First-principles data

HSE06 ΔSCF on r2SCAN geometries run on GaN, Zn-for-Ga substitution complexed with F at an interstitial site (Zn_Ga–F_i), charge 0, atom: F with 1 N at 1.53 Å and 1 Zn at 1.94 Å, part of the defect (remark: such values missed their lab check, which had only other elements) finished: F 1s BE shift referenced to the fluorine-on-nitrogen defect with charge +2 = -0.83 eV
PBEsol on HSE06 geometries run on 4H-SiC (P63mc), Ga on Si's site next to Mg on Si's site, 4H polytype, charge -1, spin 1, on the hexagonal site of Si and the quasi-cubic site of Si, about C1 symmetry, nucleus: C with 3 Si at 1.82 to 1.84 Å and 1 Mg at 2.10 Å, 3.33 Å from the atom with the most spin (remark: the ground state is unsure) finished: ¹³C Fermi contact term a = 4.50 MHz, ¹³C anisotropic hyperfine parameter b (A∥ = a + 2b) = 3.36 MHz, site spin magnetisation (Voronoi-cell integration) = 0.080 electrons
HISS run on MgO, H at an interstitial site (H_i), net magnetization 0 μB (q = +1), 1 μB (q = 0) (remark: one charge is never the lowest (negative U); one vibration describes it poorly; from an extrapolated curve; such barriers missed their lab check, and real ones can be far lower) finished: electron capture barrier Eb (classical, CCD, initial charge state q = +1) = 0.49 eV, Marcus activation energy for electron capture by the defect in charge state +1 = 0.35 eV
LDA run on wurtzite ZnO doped with Sc (8.33% of cation sites), charge-compensated by cation vacancies (4.17% of cation sites), zero stress, one Zn42Sc4O48 special quasirandom structure (SQS) (remark: the same calculation in r2SCAN+rVV10 missed its lab check) finished: ε∞ (E ⊥ c) = 4.57, electronic contribution-only relative permittivity ε∞,33, 3 ∥ c = 4.63
r2SCAN run on Pd2Si (P-62m), bound B–vacancy pair, with the vacancy on the Si site,, lowest-energy Si site (remark: not checked against measurements; includes the vacancy's move to another kind of site) finished: log10 of the vacancy concentration per host atom required to trap 50% of the B at 100 °C = -21.7, log10 of the vacancy concentration per host atom required to trap 50% of the B at 400 °C = -12.2, log10 of the vacancy concentration per host atom required to trap 50% of the B at 800 °C = -7.8
r2SCAN on r2SCAN+rVV10 geometries run on α-quartz SiO2(10-10) with 7.6 vicinal silanols per nm², intact adsorbed BCl3, θ = 0.76 nm⁻² finished: change in the vacuum energy level from the adsorbate-free to the adsorbate-covered surface = 0.59 eV
BEEF-vdW on rev-vdW-DF2 geometries run on bare hexagonal La2O3(0001), ordered monolayer of the sulfonic acid C10H5F17O3S (R-SO3H → RSO3* + H*, R = 1H,1H,2H,2H-perfluorodecyl, H* on a surface anion), 2.99 molecules per nm², 2 per cell (remark: not checked against measurements; includes a rearrangement of the surface) finished: energy change per molecule on reaction of the gas with the uncoated surface (negative if energy is released) = -3.11 eV
harmonic transition-state theory on rev-vdW-DF2 run on reaction Ni(acac)2* → Ni(CH3C(O)CC(CH3)O)(acac)* + H* on Al/Ni-terminated NiAl(110) precovered with 1.2 acac per nm², 1.64 nm² cell, acac: acetylacetonate (remark: this method missed its lab check on clean surfaces' barriers; the barrier may be far too high, as the path may not begin at the reactant's lowest pose; may be too fast, as any rise to the separated fragments isn't counted) finished: log10(k1/s⁻¹), forward step, T = 200 °C = -8.7, log10(k1/s⁻¹), forward step, T = 300 °C = -5.0, log10(k1/s⁻¹), forward step, T = 400 °C = -2.4
PBEsol run on one W atom adsorbed on the Pt(111) slab with an applied equibiaxial tensile strain of 1.5% finished: energy change upon incorporation by exchange with a surface atom = -1.905 eV
PBEsol ΔSCF on r2SCAN+rVV10 geometries run on hydroxylated alpha-phase Al2O3 (0001) with 15.3 × 10¹⁴ bridging OH groups per cm², Zr atom (in Cl2Zr; bonded to 2 Cl, and to 3 O of the surface) of the adsorbed product of the step O-H* + O-ZrCl3* → (O)2ZrCl2* + HCl (earlier: ZrCl4 binds at O-H and loses Cl as HCl), θ = 0.73 nm⁻² (remark: not checked against measurements; the product may have lower forms; less sure for a transition metal in a compound) finished: zirconium 3d5/2 core-electron binding energy shift (ΔCEBE) from Zr bonded to 4 Cl in gaseous ZrCl4 = -3.41 eV
r2SCAN run on RhAl (Pm-3m), Pd-for-Al substitution (Pd_Al), chemical potentials bounded by the elemental phases or spontaneous vacancy formation, competing compounds not considered (remark: not checked against measurements; may not be converged with the cell's size) finished: solution energy of Pd under Rh-rich conditions, relative to bulk Pd = -0.09 eV, solution energy of Pd under Al-rich conditions, relative to bulk Pd = 1.70 eV
r2SCAN on r2SCAN+rVV10 geometries run on Ge(100)-(2×1), with one H on each dimer atom, C atom (in C4H13N2Si; bonded to 3 H and N; one of 4 alike) of the adsorbed product of the step Ge-H* + SiH(NMe2)3 → Ge-SiH(NMe2)2* + HNMe2, coverage 0.78 per nm² (remark: the product may have lower forms) finished: initial-state Bader charge of C (no core hole) = 0.40 e, Bader atomic charge q(C) in the core-hole final state, hole charge counted = -0.74 e, change in adsorbate Bader electron population from the ground state to the core-hole state (overestimates electron transfer) = 0.21
PBEsol run on Ruddlesden-Popper form of Ba4Ti3O10, stress-free, space group Fmm2, the ideal Ruddlesden-Popper cell's axes a ≤ b, single domain at 0 K and fixed strain (remark: the same calculation in r2SCAN+rVV10 missed its lab check; functionals disagree over twofold along one direction; the cell is polar, so this may be a frozen ferroelectric's response) finished: lowest principal static dielectric constant = 39.1, intermediate principal value of the static permittivity tensor = 45.8, largest principal static dielectric constant = 71.7
rev-vdW-DF2 run on reaction Pt(CH2CHCH2)2* → Pt(CH2CHCH2)* + CH2CHCH2* on Si-terminated PtSi(011) (axes b < a < c) precovered with 3.8 CH3 per nm², surface cell area 1.58 nm² (remark: this method missed its lab check on clean surfaces' barriers; the layer rearranges into a higher form than its reference, and a lower one may exist; only an estimate, as no saddle converged) finished: intrinsic activation energy of the surface step, from the adsorbed reactant = 0.41 eV, transition-state level on the energy profile, with the gas-phase reactant as zero = -1.89 eV, TS energy shift, covered minus clean surface, gas-referenced = 1.43 eV
ωB97M-V//r2SCAN+rVV10 run on bulk NiO (Fm-3m), etch reaction NiO(s) + 2 HCl(g) + NH3(g) → NiCl2(NH3)(g) + H2O(g) (remark: only r2SCAN+rVV10 has a lab check's verdict) finished: overall reaction energy, normalized per atom removed = -0.20 eV
ωB97M-V/SMD//B3LYP-D4 run on aqueous cleavage of the Si-O bond of Si(OH)-O at a corner of the cage Si4O6, whose other corners bear H (a cluster model of SiO2) by water (helped by H3PO4), associative attack at 1 molar etchant, with 3 more water molecules included explicitly (remark: this method missed its lab check) finished: gas-phase electronic contribution to the activation free energy at 25 °C = 23.8 kJ mol⁻¹, solvation part of ΔG_act (continuum model, T = 25 °C) = -19.3 kJ mol⁻¹, ΔZPVE term in ΔG‡ (25 °C) = 1.1 kJ mol⁻¹, thermal enthalpy contribution to ΔG‡ at 25 °C = -0.2 kJ mol⁻¹, entropy correction (-TΔS) to the Gibbs activation energy at 25 °C = 57.7 kJ mol⁻¹
HSE06 on r2SCAN geometries run on amorphous GaZnO_x (Ga/Zn = 1/5), Zn atom (bonded to 4 O; 3.23 Å from the defect) at interstitial H (charge -1; as H on metal; nearest metals Zn at 1.6 Å, Ga at 2.6 Å, Zn at 2.7 Å, Zn at 3.0 Å and Ga at 3.0 Å) (remark: such values missed their lab check; a learned potential made the glass; usually not the lowest form at this charge; includes a lasting rearrangement of the glass) finished: C_Q(⁶⁷Zn) = 23.3 MHz
r2SCAN run on P21/c monoclinic phase of ZrO2 with Sn dopants occupying 6.25% of cation sites, Zr30Sn2O64 SQS supercell, one configuration, matched to the polar phase's (111) plane at +2% biaxial strain, own lowest-energy orientation (remark: not checked against measurements) finished: pseudocubic short-axis length = 4.988 Å, intermediate pseudocubic lattice constant = 5.161 Å, largest pseudocubic lattice parameter = 5.343 Å
RPBE//rev-vdW-DF2 run on HCO* on hfac-precovered Ir(111) (1.9 hfac/nm²), 1.61 nm² cell, hfac: hexafluoroacetylacetonate (remark: the same calculation in rev-vdW-DF2 missed its lab check on clean surfaces; the clean surface's cell may differ in width) finished: weakening of adsorption relative to the clean surface (positive if weaker) = 0.22 eV
r2SCAN run on HfN (Fm-3m), Ge diffusion via vacancies, substitutional on the Hf site, paired with V_Hf (remark: not checked against measurements; activation energies built on it missed their lab check) finished: migration barrier in all three dimensions = 3.08 eV, maximum saddle-point energy of the dopant-moving jumps, with the lowest dopant–vacancy pair as zero = 0.55 eV
PBEsol run on amorphous InGaZnO4 with 6.9 OH per nm², band of the twist of CH2 bonded to C and N (mixed with the wag of CH2 bonded to C and N; the higher in wavenumber of 2 such; one mode per cell) at the reacting site before the step O-H* + O-SiH2(NEt2)* → (O)2SiH2* + HNEt2 (earlier: SiH2(NEt2)2 binds at O-H and loses NEt2 as HNEt2), 1.2 nm² cell (remark: not checked against measurements; one small patch, and a learned potential made the glass) finished: infrared intensity per cell for polarization perpendicular to the surface = 0.0 km/mol
r2SCAN run on amorphous In-Zn oxide (In:Zn = 1:3), O atom (bonded to 2 In and 2 Zn; 3.48 Å from the defect) at an O vacancy (charge +2; the missing O was bonded to 1 In and 2 Zn; nearest metals Zn at 2.2 Å, In at 2.2 Å, Zn at 2.2 Å, Zn at 2.5 Å and Zn at 2.8 Å) (remark: not checked against measurements; a learned potential made the glass; without the cell's charged background, about 0.2 eV higher per unit of positive charge; with the core hole its sign may differ) finished: O 1s XPS binding energy shift (initial-state approximation) referenced to the mean of all O sites in the defect-free film = 0.15 eV, ΔEB(O 1s, initial state) with respect to the same site in the defect-free cell = -0.08 eV
CCSD(T)//ωB97X-D3(BJ) run on gas-phase dissociative ionization e⁻ + NbF4(NHMe) → NbF4⁺ + NHMe + 2 e⁻ (remark: not checked against measurements) finished: thermochemical threshold Eth(0 K) = 11.63 eV
r2SCAN on HSE06 geometries run on monoclinic Ga2O3, Fe-for-Ga substitution complexed with a Ge-for-Ga substitution (Fe_Ga–Ge_Ga), charge +1, spin 5/2, on the Ga site with 4 O at a mean 1.84 Å and the Ga site with 6 O at a mean 2.00 Å, about C1 symmetry, nucleus: Ga with 4 O at 1.83 to 1.86 Å, 3.28 Å from the atom with the most spin (remark: the isotropic part lacks core polarization; in a test radical the isotropic part was over 25% off the all-electron value) finished: ⁶⁹Ga isotropic hyperfine coupling = 6.52 MHz, ⁶⁹Ga anisotropic hyperfine parameter b (A∥ = a + 2b) = 0.85 MHz